Simulation summary

A Gd substitutional on In in cubic InP [F$\bar{4}$3m] (charge state q = 0) was studied in r2SCAN meta-GGA, where its Gd–P interatomic distance (4 closest P neighbours) equals 2.71 Å and its spring constant along the Gd–P axis for each of the 4 nearest P atoms equals 6.4 eV/Å².